{"formula": "hcp Ru", "case": "neutral point defect Ru(i), supercell size: 36 atoms, reference: pure elements", "xc": "SevenNet-l3i5 (machine-learned potential)", "E_f [eV]": 7.46}
{"formula": "RuTiSi", "sg": "Pnma", "case": "neutral point defect Li(i), supercell of 24 atoms", "xc": "rMS-RPBEl", "remark": "doubtful: the average over energy may be far from the value at the Fermi level itself, and can even change the other way", "D(E) averaged from about 0.4 eV below to about 0.4 eV above EF [states/eV per atom]": 0.448}
{"formula": "H2Cd2O3", "case": "neutral point defect Vac(H) in a sheet, supercell of 28 atoms", "xc": "HSE06 hybrid DFT", "remark": "doubtful", "valence band maximum below the vacuum level [eV]": 4.93}
{"formula": "AcFBrI", "case": "point defect Cl(F) in a sheet, 1 in every 9 substituted", "xc": "r2SCAN meta-GGA", "valence band maximum below the vacuum level [eV]": 7.15}